DFT results

cluster of 3 Pt atoms on adsorbate-free Si(100) in the p(2×2) buckled-dimer reconstruction, energetically lowest form found, including reactive binding to the surface
functional: PBEsol
remark: the same calculation in r2SCAN+rVV10 missed its lab check; it reacts with the surface, and a lower structure may well be missing; the program warned about an electronic state
binding energy per atom relative to free atoms (positive = bound): 6.95 eV

a 6-atom Pt cluster on bare tetragonal W2N(001), of the β-Mo2N type, lowest form found, unreacted with the surface
functional: PBEsol
remark: the same calculation in r2SCAN+rVV10 missed its lab check; rests on an intact structure that is metastable against reacting with the surface; the program warned about an electronic state; the surface is metastable, as it has a lower form
binding energy per atom relative to free atoms (positive = bound): 6.78 eV

Cu_2 adsorbed on TMS-functionalized α-cristobalite SiO2(101) (2.4 O-TMS and 2.4 OH groups per nm²), lowest-energy structure found, unreacted with the surface
functional: HSE06+D3(BJ)//r²SCAN+rVV10
remark: the same calculation in r2SCAN+rVV10 missed its lab check; may include a change of the surface itself; an atom lies within the surface
binding energy per atom relative to free atoms (positive = bound): 1.59 eV

a 4-atom Ir cluster on a free monolayer of MoS2, with one top S in 16 missing, lowest form found, unreacted with the surface
functional: HSE06+D3(BJ)//r²SCAN+rVV10
remark: the same calculation in r2SCAN+rVV10 missed its lab check
binding energy per atom relative to free atoms (positive = bound): 5.21 eV